elemental ruthenium [#194], exchange of a solute Ag atom with a neighboring Ru vacancy, jump vector (1, 1, 0) in fractional coordinates, jump length 2.7 Å | RPBE + a wind-force scattering model (remark: the same calculation in r2SCAN missed its lab check; the calculated sign isn't robust; its sign is often wrong in transition metals) | electromigration wind-force coefficient K, Z*_wind × ρ, with j parallel to the jump vector (negative = force in the direction of electron flow) -2 μΩ cm
zinc-blende ZnS(110), with one H2S for each top Zn, a third of them split into SH and H, surface S atom (bonded to H and Zn; accepting 2 H bonds from S, donating an H bond to S; level with the surface's top heavy atom; one of 2 alike) | PBEsol ΔSCF on r2SCAN+rVV10 geometries (remark: its lab check passed, but had no case like this; the surface is metastable, as it has a lower form) | S 2p3/2 core-electron binding energy (CEBE) relative to vacuum after calibration to a single measured line 166.57 eV | S 2p3/2 binding energy shift relative to the substrate peak 0.09 eV
gaseous NbS2, name: niobium disulfide | ωB97M-V without VV10//ωB97X-D3(BJ) | permanent electric dipole moment 5.57 D
gas-phase reaction Bi(NiPr2)3 → Bi(NiPr2)2 + NiPr2 | ωB97M(2)//PBE0-D3(BJ) (remark: not checked against measurements) | bond dissociation enthalpy (BDE) at 298 K 164.3 kJ/mol
clean Cu(111), ordered monolayer of the phosphonic acid C11H26NO3P (R-PO(OH)2 → RPO3H* + ½ H2, R = 11-aminoundecyl), 5.21 molecules per square nanometre, with 2 in the computational cell | rev-vdW-DF2 (remark: this kind of calculation missed its lab check; such tilts were far too large) | mean tilt angle θ of the tails relative to the surface normal 30 degrees
Al3Sc [Pm-3m], Hf on Sc's site, rich limits set by the pure elements or spontaneous vacancies, ignoring other compounds | RPBE on r2SCAN geometries (remark: not checked against measurements) | heat of solution of bulk hafnium at the Al-rich limit -1.53 eV | heat of solution of bulk hafnium at the Sc-rich limit 0.22 eV
NbP [I41md], free-standing 0.42 nm diameter [110] nanowire, 4 atoms per repeat, as Nb2P2 | RPBE on rescaled r2SCAN geometries (remark: not checked against measurements; the relaxation wasn't fully converged) | E − E_bulk per atom at 0 K 1.653 eV atom⁻¹ | excess energy per unit nominal surface area at 0 K 1.70 J/m2
hydroxylated wurtzite ZnO(0001), with 5.6 bridging OH per nm², surface Zn atom (bonded to 3 O, and to O of the adsorbate; 1.2 Å below the adsorbate-free surface's top heavy atom) beside the adsorbed product of the step O-ZnEt* + H2O → O-Zn(OH)* + C2H6 (earlier: ZnEt2 binds at O-H and loses Et as C2H6), coverage 0.92 per nm² | HSE06 ΔSCF on r2SCAN+rVV10 geometries (remark: its lab check passed, but had no case like this; the slab has an unscreened polarization field; the slab's own field lowers the top's lines by roughly 0.2 eV against the substrate's; the product may have lower forms) | Zn 2p3/2 binding energy shift relative to the substrate peak 0.19 eV